An O atom (neighbours Ga at 1.90 Å (which has 4 O), Ga at 1.96 Å (3 O), Ga at 1.99 Å (4 O); 2.03 Å from the defect) at an O vacancy (charge 0; the missing O was bonded to 2 Ga and 1 Zn; nearest metals Ga at 1.7 Å, Ga at 1.8 Å, Zn at 1.9 Å, Zn at 2.9 Å and Zn at 3.6 Å) in amorphous InGaZnO4 of low density (5.24 g/cm³) was studied in r2SCAN with a full core hole (remark: such values missed their lab check; a learned potential made the glass), where its O K-edge onset energy relative to that of the same atom in the defect-free cell equals -0.16 eV and its E$_{centroid}$(with defect) − E$_{centroid}$(without defect) for the same atom's O K-edge absorption equals -0.19 eV.